{"formula": "AgNCO", "sg": "P21/m", "case": "Te-for-Ag substitution, 1 of 8 replaced", "xc": "rVV10", "total spin magnetic moment of the cell [μB]": 1, "largest local spin magnetic moment μ_spin [μB]": 0.252}
{"formula": "Ag3Cu3Ti4", "sg": "Amm2", "xc": "DFT-PBEsol", "remark": "not the ground state", "average volume per atom [A^3/atom]": 15.1}
{"formula": "VSr2N3", "sg": "C2/c", "case": "Ti-for-vanadium substitution, 1 of 4 replaced", "xc": "DFT-r2SCAN", "ΔE_sub [eV]": 1.26}
{"formula": "(11-20)-oriented Cu6NiCo surface", "sg": "P3m1", "case": "film thickness 5.0 Å", "xc": "DFT-HSE06", "magnetization M [μB per atom]": 0.37}
{"formula": "(001)-oriented Li2O surface", "sg": "Pnma", "case": "film thickness 8.7 Å", "xc": "DFT-PBEsol", "specific surface energy [J m⁻²]": 0.66}
{"formula": "Bi2Se2S", "sg": "C2/m", "xc": "PET-MAD-S 1.6+D3(BJ) (machine-learned potential)", "average volume per atom [A^3/atom]": 27.7}
{"formula": "Co2Sc5As", "sg": "Fmmm", "case": "neutral Sc vacancy (9-fold site), 32-site supercell, all Δμ = 0 relative to the elemental phases", "xc": "DFT-HSE06", "remark": "doubtful: it includes the strain energy of another functional's geometry", "formation enthalpy [eV]": 1.05}
{"formula": "CdZn3Pt4La3", "sg": "Cm", "xc": "DFT-r2SCAN", "electronic DOS in a window of about ±0.4 eV centered on the Fermi energy [states/eV per atom]": 0.495, "enthalpy of mixing ΔH_mix from the Immm end members La3Pt4Zn4 and La3Pt4Cd4 [meV atom⁻¹]": 3.396}
{"formula": "CdAgLaP2", "sg": "P3m1", "case": "neutral Cd vacancy, 45-site supercell, all Δμ = 0 relative to the elemental phases", "xc": "DFT-PBEsol", "formation enthalpy [eV]": 2.01}
{"formula": "Zn2LaSrSi2", "sg": "P-3m1", "xc": "HISS", "electronic DOS in a window of about ±0.2 eV centered on the Fermi energy [states/eV per atom]": 0.313}
{"formula": "hexagonal GaYO3", "sg": "P63cm", "case": "Pb-for-Ga substitution, 1 of 6 replaced", "xc": "r2SCAN+rVV10", "total spin magnetic moment of the cell [μB]": 1, "largest local spin magnetic moment μ_spin [μB]": 0.208}
{"formula": "Li2CsBr3", "sg": "P-4m2", "xc": "mTASK", "calculated largest Eg near the Fermi energy [eV]": 8.101, "calculated energy of the lowest unoccupied state relative to the highest occupied state [eV]": 8.101}
{"formula": "Rh5Ti4Sc", "sg": "P4/mmm", "xc": "DFT-r2SCAN", "average volume per atom [A^3/atom]": 15.1}
{"formula": "TiHf2Te6", "sg": "P-3m1", "case": "I-for-Te substitution (site 1 of 3), 1 of 24 replaced", "xc": "DFT-r2SCAN", "electronic DOS in a window of about ±0.4 eV centered on the Fermi energy [states/eV per atom]": 0.360}
{"formula": "KLi6BiO6", "sg": "R-3m", "case": "Si substituting for Bi, 1 in 4", "xc": "DFT-r2SCAN", "remark": "doubtful: two programs disagree under PBEsol", "ΔE_sub [eV]": -2.53}
{"formula": "(010)-oriented Ag2SiTe3 surface", "sg": "Cmc21", "case": "film thickness 3.8 Å", "xc": "HSE12s", "calculated electronic band gap [eV]": 2.04}
{"formula": "CrMo2VN4", "sg": "P-6m2", "xc": "mBEEF", "calculated electronic band gap [eV]": 0.00}
{"formula": "(10-10)-oriented AlTi2N MAX phase surface", "case": "film thickness 5.1 Å", "xc": "DFT-r2SCAN", "WF [eV]": 4.19}
{"formula": "MnNiS4", "sg": "C2/m", "xc": "rVV10", "magnetization M [μB per atom]": 0.43}
{"formula": "(101)-oriented Al5Ni2Co2Rh surface", "sg": "P4/mmm", "case": "film thickness 5.6 Å", "xc": "DFT-HSE06", "remark": "doubtful", "WF [eV]": 4.10}
{"formula": "NbReS4", "sg": "P-1", "case": "V substituting for Nb, 1 in 6", "xc": "r2SCAN+D3(BJ)", "remark": "doubtful: the cells may differ in a second way, such as a distortion that only some of them made, so their differences needn't come from the stated change", "electronic DOS in a window of about ±0.4 eV centered on the Fermi energy [states/eV per atom]": 0.296}
{"formula": "Al2Ga4AsSb5", "sg": "P3m1", "case": "Bi-for-Sb substitution (site 3 of 5), 1 of 20 replaced", "xc": "DFT-HSE06", "calculated energy of the lowest unoccupied state relative to the highest occupied state [eV]": 0.196}
{"formula": "AgInSe2", "sg": "Pna21", "xc": "rMS-RPBEl", "remark": "doubtful: it includes the strain energy of another functional's geometry", "heat of formation [eV/atom]": -0.34, "observed": "AgInSe2 (I-42d): formation enthalpy -241.8 kJ/mol"}
{"formula": "(101)-oriented Sn3Y4La2O2 surface", "sg": "I4/mmm", "case": "film thickness 13.7 Å", "xc": "MACE-MPA-0 (machine-learned potential)", "specific surface energy [J m⁻²]": 0.80}
{"formula": "Sc2AsSb", "sg": "R-3m", "case": "Te substituting for Sb, 1 in 7", "xc": "DFT-r2SCAN", "cell length a [Å]": 4.001, "cell length c [Å]": 19.88, "average of the 6 shortest interatomic distances from the doping site [Å]": 2.969, "relative change in volume per atom [%]": 0.043}
{"formula": "(11-20)-oriented WNbSi2C4 surface", "sg": "P3m1", "case": "film thickness 7.8 Å", "xc": "DFT-r2SCAN", "specific surface energy [J m⁻²]": 1.94}
{"formula": "MoV3Ta2", "sg": "R-3m", "xc": "AM05", "electronic DOS in a window of about ±0.4 eV centered on the Fermi energy [states/eV per atom]": 0.761}
{"formula": "h-BN", "sg": "P63/mmc", "case": "Zn-for-B substitution, 1 of 24 replaced", "xc": "rVV10", "ΔE_sub [eV]": 6.61}
{"formula": "CuPdPt2Sc4", "sg": "R-3m", "case": "Ag-for-Pt substitution, 1 of 8 replaced", "xc": "DFT-HSE06", "ΔE_sub [eV]": 2.42}
{"formula": "SnCdCu2Se2Te2", "sg": "Fmm2", "case": "Ag-for-Cu substitution, 1 of 8 replaced", "xc": "DFT-PBEsol", "electronic DOS in a window of about ±0.4 eV centered on the Fermi energy [states/eV per atom]": 0.159}
{"formula": "CuGeNO", "sg": "Pmc21", "case": "(010) surface, 6.7 Å film", "xc": "DFT-PBEsol", "specific surface energy [J m⁻²]": 1.25}
{"formula": "CaRh2B2", "sg": "Fddd", "case": "(010) surface, 4.6 Å film", "xc": "DFT-HSE06", "WF [eV]": 4.23}